According to DFT (r2SCAN), cubic ZrCrCo4 in F-43m has a real part of the dielectric constant at a wavelength of 633 nm of 0.00 and an imaginary permittivity ε″ at 633 nm of 28.